## polar o-HfO2 with 6.25% of the cations replaced by Ca and 3.12% of the O sites left vacant as compensation, in-plane lattice fixed to the polar phase's (111) plane at 0% biaxial strain, most stable orientation of this phase, one Hf30Ca2O62 special quasirandom structure
HSE06 on r2SCAN+rVV10 geometries results
remark: not checked against measurements
ΔE relative to the polar Pca2_1 film: 0.0 meV per formula unit

## amorphous InGaZnO4 with 6.9 OH per nm², band of the bend of OH bonded to Ga and In (the 2nd highest in wavenumber of 4 such; one mode per cell) at the reacting site before the step O-H* + O-WF5* → (O)2WF4* + HF (earlier: WF6 binds at O-H and loses F as HF), 1.2 nm² cell
DFT-PBEsol results
remark: not checked against measurements; one small patch, and a learned potential made the glass
infrared intensity per cell for polarization perpendicular to the surface: 1.5 km/mol